Simulation summary

[r2SCAN+U+rVV10] Cs2KMnCl6 in I4/mmm: net magnetic moment = 0.40 μB per atom
[r²SCAN] MnPd5Al2 in I4/mmm: net magnetic moment = 0.00 μB per atom
[r2SCAN+U] CoGa2F9 in C2/m: net magnetic moment = 0.00 μB per atom
[r²SCAN] Mg2RhIr5B2 in P4/mbm: net magnetic moment = 0.00 μB per atom
[r2SCAN+U] bismuth nickel oxide (BiNiO3) in R3: net magnetic moment = 0.00 μB per atom
[r²SCAN] nickel thiogallate (NiGa2S4) in C2: net magnetic moment = 0.00 μB per atom
[r²SCAN] Sr2EuBiO6 in R-3: net magnetic moment = 0.60 μB per atom
[r2SCAN+U] Ba2CoUO6 in Fm-3m: net magnetic moment = 0.00 μB per atom
[r²SCAN] Sc6RuP2 in P-62m: net magnetic moment = 0.31 μB per atom
[r2SCAN+rVV10] Cs2PuO2Br4 in P21/c: net magnetic moment = 0.22 μB per atom
[r²SCAN] Sc2MnNiGa4 in Amm2: net magnetic moment = 0.00 μB per atom
[r2SCAN+rVV10] La4Mn2As5 in P-3m1: net magnetic moment = 0.00 μB per atom